Calculated properties

WC gives orthorhombic Pt3Ni [Pmmm] a magnetic moment per atom of 0.31 μ_B/atom. PBEsol predicts that the cubic MnRhPtAl (110) surface [F-43m] (8.6 Å film) has a magnetic moment per atom of 1.07 μ_B/atom. r2SCAN predicts that the D019 Fe3Ga (10-10) surface (4.4 Å film) has a magnetic moment per atom of 1.90 μ_B/atom. r2SCAN gives the rhombohedral IrNi (10-10) surface [R-3m] (5.3 Å film) a magnetic moment per atom of 0.53 μ_B/atom. PBEsol predicts that a (001)-oriented slab of RbTiSe2 (about 8 Å thick (on the ordered crystal's own axes), with Te for the outermost Se) has a magnetic moment per atom of 0.25 μ_B/atom. HSE06 gives the tetragonal ScTa4Fe5 (101) surface [P4/mmm] (8.9 Å film) a magnetic moment per atom of 0.70 μ_B/atom. r2SCAN gives a (110) film of RuIr8 (about 12 Å thick ({100} on the underlying cubic axes), with Co for the outermost Ir) a magnetic moment per atom of 0.85 μ_B/atom. LDA predicts that Sr2CaRuO6 [Fm-3m] (remark: not the ground state) has a magnetic moment per atom of 0.00 μ_B/atom. PBEsol+SOC gives the tetragonal VPd2Cu (110) surface [P4/mmm] (3.8 Å film) a magnetic moment per atom of 0.54 μ_B/atom. PBEsol+SOC gives the tetragonal CoPtCu (100) surface [I4mm] (4.0 Å film) a magnetic moment per atom of 0.71 μ_B/atom. PBEsol gives the monoclinic Mn2Ta2O7 (010) surface [C2/m] (8.9 Å film) (remark: not the ground state) a magnetic moment per atom of 0.91 μ_B/atom. mBEEF gives the cubic PuRu (110) surface [Pm-3m] (4.7 Å film) (remark: doubtful) a magnetic moment per atom of 2.22 μ_B/atom. PBEsol gives the orthorhombic GdTiO3 (100) surface (11.2 Å film) (remark: doubtful) a magnetic moment per atom of 1.20 μ_B/atom. LDA gives the tetragonal Ir2Co3 (110) surface [I4/mmm] (7.5 Å film) a magnetic moment per atom of 0.90 μ_B/atom. r2SCAN predicts that the monoclinic TiVO4 (010) surface [P21/m] (11.0 Å film) has a magnetic moment per atom of 0.17 μ_B/atom. HISS predicts that the trigonal CoPt2O6 (10-11) surface [P-31m] (12.0 Å film) has a magnetic moment per atom of 0.44 μ_B/atom. optPBE-vdW predicts that the tetragonal ScTi2Fe3 (110) surface [P4/mmm] (12.5 Å film) has a magnetic moment per atom of 0.29 μ_B/atom. PBEsol predicts that the orthorhombic RuCo4Ni (110) surface [Amm2] (6.4 Å film) has a magnetic moment per atom of 1.19 μ_B/atom. optB86b-vdW+U+SOC predicts that the cubic Mg3Gd (110) surface [Fm-3m] (5.1 Å film) (remark: not the ground state) has a magnetic moment per atom of 1.86 μ_B/atom. r2SCAN gives a (110)-oriented slab of NbRhAl2 (about 8 Å thick (on the ordered crystal's own axes), with Co for the outermost Al) a magnetic moment per atom of 0.58 μ_B/atom. r2SCAN gives the NaCl-type NpTe (110) surface (6.5 Å film) (remark: doubtful) a magnetic moment per atom of 2.35 μ_B/atom. r2SCAN gives orthorhombic Cs4CdFeF8 [Cmmm] a magnetic moment per atom of 0.29 μ_B/atom. r2SCAN gives the (010) surface of Na2US3 [C2/m] (5.9 Å film) a magnetic moment per atom of 0.00 μ_B/atom. HSE06 predicts that Mn2AlO6 [P-31m] has a magnetic moment per atom of 0.56 μ_B/atom. HSE06 predicts that hexagonal Y2FeCo3 [P63/mmc] has a magnetic moment per atom of 0.94 μ_B/atom. r2SCAN predicts that the L12 CrPt3 (111) surface (4.5 Å film) (remark: doubtful) has a magnetic moment per atom of 0.82 μ_B/atom. HSE06 predicts that the LuVO3 perovskite (001) surface (10.3 Å film) has a magnetic moment per atom of 0.40 μ_B/atom. BEEF-vdW gives orthorhombic CoPdNi3 [Imm2] a magnetic moment per atom of 0.80 μ_B/atom. PBEsol predicts that the tetragonal FePt8 (110) surface [I4/mmm] (11.7 Å film) has a magnetic moment per atom of 0.54 μ_B/atom. rSCAN gives cubic Ca3FeO4 [Pm-3m] a magnetic moment per atom of 0.50 μ_B/atom. r2SCAN gives the (001) surface of Fe2Al [I41/amd] (16.7 Å film) a magnetic moment per atom of 1.65 μ_B/atom. LDA predicts that the (101) surface of U2Cu4As5 [I4/mmm] (11.7 Å film) has a magnetic moment per atom of 0.33 μ_B/atom.